Relaxed structures from a DFT study of cleavage through a sheet of Bi on Ir sites in the (111) plane of Ir (Fm-3m); 3.91 Bi per nm² or 1 per 4 primitive cells of the plane, neutral cell, cut between atomic planes 2.22 Å apart

They can include metastable forms, forms that only their symmetry keeps from distorting, and reference structures, such as a clean host or a free molecule. Many lattices were held, and may come from another functional. Learned potentials proposed many of the starting structures, and made any amorphous part.

A slab (1 Bi and 27 Ir atoms), relaxed in r2SCAN with the first 4 atoms held:
28
Lattice="5.4355 0 0 2.7177 4.7073 0 0 0 25.8" pbc="T T F"
Ir 1.36 0.784 12.907
Ir 4.077 0.784 12.907
Ir 2.718 3.138 12.907
Ir 5.436 3.138 12.907
Ir 1.36 0.784 6.298
Ir 4.076 0.787 6.298
Ir 2.721 3.138 6.298
Ir 5.435 3.135 6.298
Ir 2.718 1.569 8.461
Ir 5.436 1.568 8.461
Ir 4.078 3.922 8.461
Ir 6.795 3.922 8.467
Ir 0.004 0.001 10.671
Ir 2.715 0.002 10.671
Ir 1.359 2.35 10.671
Ir 4.077 2.353 10.673
Ir 2.721 1.566 15.13
Ir 5.437 1.572 15.13
Ir 4.074 3.921 15.13
Ir 6.795 3.922 15.112
Ir 0.007 0.004 17.328
Ir 2.711 0.003 17.328
Ir 1.36 2.345 17.328
Ir 4.077 2.353 17.399
Ir 4.206 0.787 19.501
Ir 2.656 3.025 19.501
Ir 5.37 3.248 19.501
Bi 1.36 0.784 20.656

A periodic cell of the crystal with a sheet of the guest (BiIr27), relaxed in r2SCAN:
{"group": "R-3m", "cell": {"a": 5.435, "c": 47.212}, "sites": [["Bi", "3a", 0, 0, 0], ["Ir", "6c", 0, 0, 0.1431], ["Ir", "6c", 0, 0, 0.2857], ["Ir", "6c", 0, 0, 0.4304], ["Ir", "9e", 0, 0.5, 0], ["Ir", "18h", 0.0002, 0.5001, 0.857], ["Ir", "18h", 0.0006, 0.5003, 0.4291], ["Ir", "18h", 0.0062, 0.5031, 0.2837]]}
